Computed values

| crystal | case | theory | remark | emission width at 0 K (electron capture at charge 0) [eV] |
|---|---|---|---|---|
| baddeleyite-type HfO2 | P atom occupying a Hf lattice site (P_Hf), net magnetization 1 μB (q = 0), 0 μB (q = -1) | DFT (r2SCAN) | one charge is never the lowest (negative U); such values missed their lab check | 0.61 |